Simulation summary

the gas-phase ligand exchange Mo((CH3)3CN)2(N(CH3)2)2 + SiH2Cl2 → MoH((CH3)3CN)2(N(CH3)2) + SiHCl2N(CH3)2 / ωB97X-D3(BJ) / reacting Mo-N bond length in reactant 1 1.96 angstrom / Mayer bond order in reactant 1 of the Mo–N bond involved in the reaction 0.81 / atomic charge of Mo in the first reactant from Hirshfeld population analysis 0.76 e / separation between the Si and H atoms of the second reactant's reacting bond 1.47 angstrom / Mayer bond order of the second reactant's reacting silicon–hydrogen bond 0.94 / Hirshfeld partial charge on the Si atom of the second reactant 0.35 e
ligand exchange Mo(N(CH3)2)4 + Al(CH3)3 → Mo(N(CH3)2)3(CH3) + Al(N(CH3)2)(CH3)2 in the gas phase / ωB97X-D3(BJ) / reacting Mo-N bond length in reactant 1 1.93 angstrom / Mayer bond order in reactant 1 of the Mo–N bond involved in the reaction 0.96 / atomic charge of Mo in the first reactant from Hirshfeld population analysis 0.64 e / separation between the Al and C atoms of the second reactant's reacting bond 1.96 angstrom / Mayer bond order of the second reactant's reacting aluminum–carbon bond 1.05 / Hirshfeld partial charge on the Al atom of the second reactant 0.59 e